Simulation summary

r2SCAN+rVV10 run on SiO2 (amorphous, surface OH: 4.1 nm⁻²), band of the C-C stretch of CH bonded to two C and Hf (mixed with the skeletal bend at Hf bonded to five C, two N and O; the lower in wavenumber of 2 such; one mode per cell) at the reacting site before the step O-H* + O-Hf(C5H5)(NMe2)2* → (O)2Hf(C5H5)(NMe2)* + HNMe2 (earlier: HfCp(NMe2)3 binds at O-H and loses NMe2 as HNMe2), 1.5 nm² supercell (remark: not checked against measurements; one small patch, and a learned potential made the glass) finished: infrared intensity I_⊥ (per cell, field perpendicular to the surface plane) = 0.3 km/mol